Computed values

compound, symmetry, system, theory, remark, result
isolated neutral Cu–Cd atom pair, -, lowest unrestricted SCF solution located, scalar-relativistic MP2, unlike r2SCAN's, twice the total spin projection (2S_z) at 0.8 Å 1
vapor-phase conversion of Rh(CH2CHCH2)3 and BCl3 into Rh(CH2CHCH2)2Cl and BCl2CH2CHCH2 by exchange of ligands, -, -, r2SCAN-D4//ωB97X-D3(BJ), not checked against measurements, 298 K reaction enthalpy 19.5 kJ mol⁻¹
"thermal ALD of Ru on Ru(0001) from Ru(dmpd)2, then O3, then H2", -, "doses: 10 Pa for 2 s then 100 Pa for 10 s then 100 Pa for 10 s, with 5 s purges, dmpd: 2,4-dimethylpentadienyl", a mean-field microkinetic model on rev-vdW-DF2 (worse than guessing on published processes), "this model missed its lab check; the model has no sink for the precursor's carbon, so any that stays limits growth; no growth of Ru; that may be false, as this functional puts deposition too far uphill", net growth per cycle of ruthenium at a deposition temperature of 200 °C 0.080 atoms/nm²
the gas-phase reaction Ge(OiPr)4 → Ge(OH)(OiPr)3 + propene, -, -, transition-state theory on r2SCAN-D4//PBE0-D3(BJ), not checked against measurements, log10 of the high-pressure-limit rate constant in s⁻¹ at 200 °C -10.7; log10 of the high-pressure-limit rate constant in s⁻¹ at 300 °C -6.3; log10 of the high-pressure-limit rate constant in s⁻¹ at 400 °C -3.2
"CH3N adsorption on Si-terminated MnP-type RhSi(011), axes ordered b < a < c", -, -, r2SCAN+rVV10//rev-vdW-DF2, the same calculation in rev-vdW-DF2 missed its lab check, "reaction energy to form it from the gases CH4, NH3 and H2 1.55 eV"
the aqueous oxidation of the Ge-H bond of Ge(SiH3)F2-H (a cluster model of SiGe) by HO2⁻, -, "3 further explicit waters, etchant at 1 mol/L, multistep oxidation", LC-ωPBE-D3(BJ)/SMD//B3LYP-D4, "this method missed its lab check; no saddle was found, so a constrained structure stands in for it", Gibbs free energy change at 25 °C from the separated reactants to transition state 1 (Ge-O bond-forming step) 15.5 kJ mol⁻¹
amorphous SiO2 with Si-bound CH3 groups at an areal density of 4.1 nm⁻², -, "reaction SiMe3(NMe2) → SiMe3* + NMe2* (opening one of the surface's Si-O bonds; SiMe3(NMe2) = (dimethylamino)trimethylsilane), 1.45 nm² of surface per supercell", HSE06-D3(BJ)//r2SCAN+rVV10, r2SCAN+rVV10 missed its lab check on barriers; a higher saddle may lie on the way; an unconfirmed saddle; may include the release of crowding strain; one patch of a glass that a learned potential made; the slab may have a lower form, activation energy Ea referenced to the adsorbed state 1.61 eV; TS energy relative to separated reactants 0.89 eV
amorphous form of InGaZnO4, -, "O atom (bonded to 1 In, 1 Ga and 2 Zn at 1.88 to 2.18 Å), pristine, quenched model 3", r2SCAN with semicore states, such values missed their lab check; a learned potential made the glass, ¹⁷O quadrupole coupling constant (C_Q) -3.25 MHz
gaseous Mo(MeCp)(CO)(NO), -, name: carbonyl(methylcyclopentadienyl)(nitrosyl)molybdenum, ωB97X-D3(BJ), -, shortest center-to-ligand Mo-C distance 1.972 Å; longest Mo–C distance from the central atom to a ligand 2.387 Å; R_Mo–N 1.773 Å; C-Mo-MeCp angle 120 degrees; angle C-Mo-N 92 degrees; MeCp-Mo-N angle 123 degrees
C (carbon), "Fd-3m, no. 227", "Bi_C at the (111) intrinsic stacking fault, q = +1, with respect to the same defect in the bulk", PBEsol on rescaled r2SCAN geometries (VASP), not checked against measurements, E_site at d = 0.3 Å from the fault center (hexagonal layer) -0.868 eV; E_site at d = 1.8 Å from the fault center (hexagonal layer) -0.456 eV
Ca-Ta co-doped wurtzite GaN with 4.17% Ca and 2.08% Ta on the cation sites, -, "zero external stress, random alloy modelled by one Ga45Ca2TaN48 SQS, no domain walls", HSE06, the same calculation in r2SCAN+rVV10 missed its lab check, "piezoelectric charge coefficient (d33) 3.3 pm/V; piezoelectric charge coefficient (d31) -1.6 pm/V; piezoelectric charge coefficient (d15) -3.1 pm/V; d33,f of a substrate-clamped film along the c axis 2.37 pm/V"
reaction Al(Me-amd)(CH3)* → Al(Me-amd)* + CH3* on Co(0001), -, "Me-amd: N,N'-dimethylacetamidinate", rev-vdW-DF2, this method missed its lab check, energy barrier for the surface reaction from the adsorbed initial state 1.48 eV